Compound & Theory & Remark & Result \\
\hline
P4₂/mnm Ti₂N(110) grown on Fd-3m TiW(110) [bcc (110)] & r2SCAN+rVV10 & - & work of separation 4.10 J/m²; shortest distance across 2.09 Å; contact potential -0.93 eV \\
interface between Er₃Si₅ and Si(110), with La segregated at the interface & r2SCAN & - & interface energy -0.15 J/m² \\
Pm-3m PrHg(110) on C2/c Y2SiO5(20-1) & r2SCAN+rVV10 with HSE06 band edges & this method failed a lab check: a barrier's change between two metals on one substrate; 4f levels left out & electron barrier 1.62 eV; hole barrier 4.94 eV \\
F-43m GaP(100) grown on Fd-3m MgIn₂S₄(100) & r2SCAN+rVV10 & - & work of separation 2.27 J/m²; shortest distance across 2.32 Å; interface dipole 0.38 eV \\
I4/m Nb5Te4(100) on Fdd2 Au2O3(010) & r2SCAN+rVV10 & this method failed a lab check: work of separation & work of separation 2.29 J/m² \\
interface between NiSi and Si(111), with Ge segregated at the interface & r2SCAN & - & interface energy 1.21 J/m² \\
amorphous MgZnO2 on Si & dielectric-dependent PBE0 & a learned potential made the glass; this method failed its lab check & calculated insulator gap 4.029 eV \\
interface between Y₃Si₅ and Si(110), with Se segregated at the interface & r2SCAN with HSE06 band edges & this method failed its lab check & electron barrier 0.51 eV; hole barrier 0.61 eV \\